Simulation summary

| formula | space group | functional | remark | result |
|---|---|---|---|---|
| Ba(BrO₃)₂·H₂O | C2/c, #15 | DFT (r2SCAN) | - | electron DOS effective mass 3.2 m_0; Nc at room temperature 1.4e+20 cm⁻³; energy separation to the next conduction band 0.23 eV; effective mass of holes 5.3 m_0; density-of-states mass md* for holes 11 m_0; effective density of states in the valence band at room temperature 9.3e+20 cm⁻³ |
| La₂MgPd₄Al₃ | P4̄m2, #115 | DFT (r2SCAN) | - | Pd–Al nearest-neighbor distance 2.52 angstrom; Mg–Pd nearest-neighbor distance 2.63 angstrom; La–Pd nearest-neighbor distance 3.34 angstrom |
| BaBi2O4 | C2/m | r2SCAN+rVV10 | - | electron effective mass 0.50 m_0 |
| Na₂HgPb | Cmcm, #63 | DFT (r2SCAN) | - | Hg–Pb nearest-neighbor distance 2.93 angstrom; Na–Pb nearest-neighbor distance 3.26 angstrom |
| NiGeSe₃ | C2/m, #12 | r2SCAN+SOC | - | hole-band spin splitting 0.00 meV; VB spin-splitting coefficient α 0.00 eV Å; conduction-band spin splitting Δc 0.00 meV; spin-splitting strength α in the conduction band 0.00 eV Å |
| Pd₇AuGe₂ | I4/mmm, #139 | DFT (r2SCAN) | - | calculated energy gap including spin-orbit interaction 0.00 eV |
| C₈H₈ClCuN₂ | P1̄, #2 | r2SCAN+rVV10 | - | energy spacing of the two uppermost valence bands 0.16 eV |
| C₃H₁₀Br₃NSn | P2₁, #4 | r2SCAN+rVV10 | - | electron DOS effective mass 1.7 m_0; Nc at room temperature 5.5e+19 cm⁻³; energy separation to the next conduction band 0.01 eV; effective mass of holes 0.65 m_0; density-of-states mass md* for holes 0.65 m_0; effective density of states in the valence band at room temperature 1.3e+19 cm⁻³ |
| Y₃Pt₄Si₄ | Immm, #71 | DFT (r2SCAN) | - | resistivity × MFP, worst axis 39.5 ×10⁻¹⁶ Ω m² |
| Ni2SbAs | Pbcm | DFT (r2SCAN) | - | average net Bader charge per Ni atom -0.02 e; average net Bader charge per Sb atom 0.24 e; average net Bader charge per As atom -0.20 e |
| LaAu4In3 | R-3m | DFT (r2SCAN) | - | λ at the reflectance dip 550 nm; reflectance at the dip 64 % |
| Sc₅SnBi₄ | I4/m, #87 | r2SCAN+rVV10 | - | average QTAIM atomic volume of Sc 12.8 Å³; average QTAIM atomic volume of Sn 39.4 Å³; average QTAIM atomic volume of Bi 40.4 Å³ |
| ilmenite-type ZnSiO₃ | - | DFT (r2SCAN) | - | 3d orbital population per Zn atom (occupied states) 9.9; centre of gravity of the occupied Zn 3d states with respect to the top of the valence band -4.04 eV; 3p orbital population per Si atom (occupied states) 0.9; centre of gravity of the occupied Si 3p states with respect to the top of the valence band -4.90 eV; 2p orbital population per O atom (occupied states) 5.2; centre of gravity of the occupied O 2p states with respect to the top of the valence band -3.01 eV |
| Sr₂HoCu₂GaO₇ | Ima2, #46 | hybrid DFT (HSE06) | 4f moments left out | size of the largest magnetic moment inside any copper atomic sphere 0.67 μB |
| C₄H₂Cl₂N₄O₂ | C2/c, #15 | r2SCAN+rVV10 shifted to the HSE06 gap | - | long-wavelength limit of the optical refractive index n∞ 1.86; ion-clamped dielectric constant 3.44; RI at 589 nm 1.93; birefringence in the long-wavelength limit 0.389; 589 nm birefringence 0.464; Abbe value 14 |
| K₃Sr₂BiO₆ | C2/m, #12 | r2SCAN shifted to the HSE06 gap | - | long-wavelength limit of the optical refractive index n∞ 1.85; ion-clamped dielectric constant 3.41; RI at 589 nm 1.91; birefringence in the long-wavelength limit 0.049; 589 nm birefringence 0.060; Abbe value 16 |